Simulation summary

[HSE06 + transition-state theory with r2SCAN prefactors] interstitial H in non-crystalline InGaZnO4, 168-atom supercell, sample 5 (remark: a learned potential made the glass; the activation energy is too high, to judge by measurements): activation energy of the defect's diffusivity (charge +1, 100 to 400 °C) = 1.15 eV, log10 of the diffusivity's Arrhenius prefactor in cm²/s (charge +1, 100 to 400 °C) = -2.1